First-principles data

## melt-quenched amorphous Te52As48
a learned potential results
dens.: 5.357 g/cm^3
atomic number density: 31.53 atoms/nm³
⟨CN⟩: 2.622

## amorphous Sb42Ge23Te35
r²SCAN with HSE06's shift results
remark: a learned potential made the glass; this method failed a lab check: Tauc gap, between like materials
computed optical band gap (Tauc): 0.414 eV

## melt-quenched amorphous Nb2O5-La2O3 (33 mol% La2O3, balance Nb2O5)
r²SCAN with HSE06's shift results
remark: a learned potential made the glass
computed optical band gap (Tauc): 4.45 eV
n (λ = 633 nm): 2.125

## amorphous In64Zn22Sn14 oxide
r2SCAN meta-GGA results
remark: a learned potential made the glass
static k value: 15.2

## amorphous Hf76Al12Zr12 oxide
r2SCAN meta-GGA results
remark: a learned potential made the glass
static k value: 19.1

## a-Ta51Ti49
r2SCAN meta-GGA results
remark: a learned potential made the glass
dens.: 10.78 g/cm^3
CN_avg: 12.6
average bond distance: 2.947 angstrom
energy of formation: 0.141 eV atom⁻¹

## melt-quenched amorphous TiO2-GeO2-Nb2O5-Ta2O5 (38 mol% GeO2, 16 mol% Nb2O5 and 6.7 mol% Ta2O5, balance TiO2)
r²SCAN with HSE06's shift results
remark: a learned potential made the glass
computed optical band gap (Tauc): 4.40 eV
n (λ = 633 nm): 2.092

## melt-quenched amorphous Al2O3-HfO2-TiO2-MgO (27.3 mol% HfO2, 23.4 mol% TiO2 and 19.5 mol% MgO, balance Al2O3)
r²SCAN with HSE06's shift results
remark: a learned potential made the glass
computed optical band gap (Tauc): 4.52 eV
n (λ = 633 nm): 1.941